First-principles data

Within r²SCAN+rVV10, the Lu-Pd compound LuPd4 [I4/m] is found to have a density of states N(E) averaged over approximately E_F ± 0.2 eV of 0.400 states/eV per atom. N1 O1 Y8 [C2] was studied in revTPSS, where its density of states N(E) averaged over approximately E_F ± 0.2 eV equals 1.346 states/eV per atom. Within DFT (r2SCAN), the Cu-Ag-Sn compound CuAg5Sn2 [Pm] is found to have a density of states N(E) averaged over approximately E_F ± 0.2 eV of 0.257 states/eV per atom. Within DFT-PBEsol, AlB2-type titanium diboride [P6/mmm] is found to have a density of states N(E) averaged over approximately E_F ± 0.2 eV of 0.130 states/eV per atom.